Calculated properties

pristine (0001) facet of α-phase Al₂O₃, F atom (bonded to C, and to Al of the surface) of intact adsorbed hexafluorobutadiene, areal coverage of 0.73 per square nanometer; r²SCAN ΔSCF on r²SCAN+rVV10 geometries (remark: its lab check passed, but had no case like this); core-level F 1s binding energy (from the vacuum level of the adsorbate-free surface, calibrated to one measured line): 693.32 eV
hydroxylated monoclinic HfO2(-111), with 2.3 terminal OH and 2.3 bridging OH per nm², F atom (bonded to Hf of the surface) of reacted ClF3 (split into ClF2 (on Hf) and F (on Hf)), coverage 0.76 per nm²; HSE06 ΔSCF on r²SCAN+rVV10 geometries (remark: its lab check passed, but had no case like this; other products may be lower); core-level F 1s binding energy (from the vacuum level of the adsorbate-free surface, calibrated to one measured line): 688.77 eV
CH₃-terminated amorphous SiO₂ (4.1 Si-CH₃ nm⁻²), F atom (bonded to C of the surface) of reacted F2 (split into F (on Si) and CH3F (with CH3 from the slab, with no bond to the surface)), areal coverage of 0.69 per square nanometer; PBEsol ΔSCF on r²SCAN+rVV10 geometries (remark: its lab check passed, but had no case like this; one small patch, and a learned potential made the glass; other products may be lower); core-level F 1s binding energy (from the vacuum level of the adsorbate-free surface, calibrated to one measured line): 691.05 eV
silicon (100) surface in the 2×1 reconstruction with one chlorine atom bonded to each dimer atom, F atom (bonded to Si of the surface; 2.0 Å below the adsorbate-free surface's top heavy atom) of reacted XeF2 (split into Xe (with no bond to the surface) and 2 × F (on Si)), areal coverage of 0.85 per square nanometer; r²SCAN ΔSCF on r²SCAN+rVV10 geometries (remark: its lab check passed, but had no case like this; other products may be lower); core-level F 1s binding energy (from the vacuum level of the adsorbate-free surface, calibrated to one measured line): 691.08 eV